| formula | system | functional | remark | solute-to-nearest-Co distance for the C solute [Å] | solute-to-nearest-Si distance for the C solute [Å] | solute-to-nearest-Ta distance for the C solute [Å] | Bader charge on the C solute atom [e] | atomic volume of the C solute (Voronoi) [Å3] |
|---|---|---|---|---|---|---|---|---|
| C substitution for Si at the Si-terminated CoSi$_{2}$(111) ∥ bcc Ta(110) CSL interface | most stable site, one solute atom per 1.22 nm², matched at 5:8 surface cells, rotated by 24.7°, Ta strained by 0.5% and -1.5% | DFT-r2SCAN | an idealized interface, with no sites tried inside the Ta | 1.85 | 2.11 | 2.16 | -1.28 | 9.8 |